DFT results

crystal & symmetry & case & functional & perpendicular strain ε$_⊥$ along the (0001) normal [%] \\
\hline
MgGeO$_3$ & R32 & +2.4% (0001) biaxial strain & PBEsol & -1.317 \\
lithium tantalum niobium oxide (Li$_2$TaNbO$_6$) & R3 & +1% (0001) biaxial strain & PBE & -0.559 \\